Simulation summary

r²SCAN run on tetragonal TaMnPtRh (#119) finished: average DOS within approximately ±0.4 eV of the Fermi level = 0.577 states/eV per atom, isotropic shear modulus μ (Hill approximation) = 87.23 GPa, E_VRH = 230.3 GPa, highest Gamma-point phonon wavenumber of the calculated cell = 225.3 1/cm, highest spin moment of any atom = 3.924 μ_B, Hill-averaged Poisson ratio = 0.320